Calculated properties

Task: estimate the AM05 result for Hf4C3N (space group R-3m) (+0.5% biaxial strain in the (0001) plane).
Answer: density of states N(E) averaged over approximately E<sub>F</sub> ± 0.2 eV 0.148 states/eV per atom